First-principles data

| Compound | Space group | Method | Remark | Mixing enthalpy with respect to Pm Ga2Al3B3N8 and Pm In2Al3B3N8 [meV atom⁻¹] |
|---|---|---|---|---|
| InGaAl3B3N8 | Pm, monoclinic | rev-vdW-DF2 | doubtful: the cell and its end members may not have kept one structure | 13.12 |